## free-standing (-111) slab of monoclinic (P21/c) ZrO2 with 6 cation layers, with 2 H2O taken up on each face, doped with 1 Si for Zr per 44 Å² cell, dopants in the outermost cation layer
PBEsol on r²SCAN+rVV10 geometries results
remark: the same calculation in r2SCAN+rVV10 missed its lab check; includes a lasting rearrangement of the host
Si segregation energy relative to the slab centre (negative if favourable): -1.363 eV per Si